DFT results

At the HSE06 on r2SCAN geometries level, a Zn atom (bonded to 5 O at 1.92 to 2.23 Å) in low-density amorphous structure of InGaZnO4 at 5.53 grams per cubic centimetre (quenched sample no. 4, free of defects) (remark: such values missed their lab check; a learned potential made the glass) shows a ⁶⁷Zn NMR quadrupolar coupling parameter C_Q of -13.9 MHz.